rutile iridium oxide, Sc_Ir, site fraction 1/8 by DFT-PBEsol → substitutional energy -6.4 eV
cubic CdHg3S4 in P-43m by AM05 (remark: doubtful: it includes the strain energy of another functional's geometry) → formation enthalpy -0.2 eV atom⁻¹
Cl6Cu2Sn, Au_Cu in a sheet, site fraction 1/8 by DFT-PBEsol → ionisation energy 6.0 eV
zinc-blende indium phosphide by DSH → calculated maximum gap around the Fermi energy 1.441 eV, calculated gap between the highest occupied and lowest unoccupied levels 1.441 eV [experimental value: band gap 1.35 eV (300 K)]
trigonal Cd4S5SeZn2 in P3m1, Au_Cd (site 1 of 4), site fraction 1/12 by DFT-HSE06 → calculated gap between the highest occupied and lowest unoccupied levels 0.000 eV
rhombohedral KO2Pr (11-20) surface in R-3m, 3.6 Å thick layer by HISS (remark: doubtful: the result may have an error that comes from the set-up or the analysis) → largest atomic spin magnetic moment 1.815 μB
hexagonal AlC2Cr4In in P-6m2 by DFT-PBEsol → bulk modulus 190 GPa
triclinic Ag3Hg2In3Se2Te6 in P1 by DFT-r2SCAN → formation enthalpy -0.4 eV atom⁻¹
monoclinic B2Ba2MnO6 (100) surface in C2/m, 12.5 Å thick layer by HISS (remark: not the ground state) → calculated bandgap energy 3.8 eV
GeBiTe3 in P-1, P substituting for Ge, 1 in 6 by DFT-HSE06 → substitutional energy 0.4 eV
trigonal IrKS2 in P-3m1 by HSE12+SOC → calculated bandgap energy 2.8 eV
hexagonal Al2CaSi2 in P6_3/mmc, neutral V_Si, 30-atom cell, chemical potentials of the pure elements by DFT (LDA) (remark: doubtful: it includes the strain energy of another functional's geometry) → defect formation energy 1.7 eV